compound & symmetry & functional & remark & computed band gap [eV] \\
\hline
CsKPdO$_2$ & C2/m, no. 12 & DFT-PBEsol & - & 1.10 \\
TaWMoC$_3$ & R3, no. 146 & DFT-PBEsol & - & 0.00 \\
FeCo2Sb & I4/mmm & DFT-HSE06 & doubtful: it relaxed to a cell whose proportions differ from the given one's by over 8% & 0.00 \\
Ga$_2$Se$_2$Te & I4$_1$md, no. 109 & mBEEF & - & 2.27 \\